Calculated properties

| crystal | symmetry | system | method | remark | result |
|---|---|---|---|---|---|
| PtCu6 | I4/mmm | neutral vacancy on the Cu sublattice (site 3 of 3), 35-atom host supercell, Pt-rich regime | r2SCAN | - | formation energy 1.03 eV |
| NbSn (001) surface | Cmcm | thickness t = 17.7 Å | optB88-vdW | - | average DOS within approximately ±0.2 eV of the Fermi level 0.583 states/eV per atom |
| Ba2PdCuP2 (11-20) surface | P-6m2 | thickness t = 6.2 Å | r2SCAN | - | theoretical Eg 0.00 eV |
| VO (001) surface | P4/nmm | thickness t = 4.5 Å | HSE06 | doubtful | WF 3.30 eV |
| Pd3Ni5Ge4 | Pm | - | r2SCAN | - | a-axis lattice constant 5.055 Å; length of lattice vector b 3.669 Å; cell length c 8.435 Å |
| MgScNi (10-10) surface | P-62m | thickness t = 12.1 Å | optPBE-vdW | - | WF 3.57 eV |
| Ba3SrMg2Si4O14 | Cm | - | SevenNet-0 (machine-learned potential) | - | volume per atom 15.4 A^3/atom |
| Y2Sb | P4/nmm | (100) surface, 11.0 Å film | r2SCAN | - | average DOS within approximately ±0.2 eV of the Fermi level 1.048 states/eV per atom |